First-principles data

According to HSE06 hybrid DFT, a (010)-oriented surface of Y2Hf2N3 (yttrium hafnium nitride) [C2/m] (8.4 Å thick) has a calculated bandgap energy of 0.00 eV.
At the PBEsol+D3 level, NaAuC2 [P4/mmm] shows a calculated bandgap energy of 1.33 eV.